Within r²SCAN+rVV10, a surface Ta atom (bonded to 10 Ta, and to 2 Cl and Mo of the adsorbate; 0.2 Å above the adsorbate-free surface's top heavy atom; one of 2 alike) beside reacted MoCl5 (split into Mo (on Ta) and 5 × Cl (on Ta)) on clean Ta(110) (coverage 0.81 per nm²) (remark: other products may be lower) is found to have a minimum bond distance r_min(Ta–Ta) of 2.82 Å, a longest Ta–Ta bond length of 3.41 Å, a shortest Ta–Cl bond length to the adsorbate of 2.66 Å, a d_max(Ta–Cl_ads) of 2.68 Å and a distance from surface Ta to the bonded Mo atom of the adsorbate of 2.76 Å.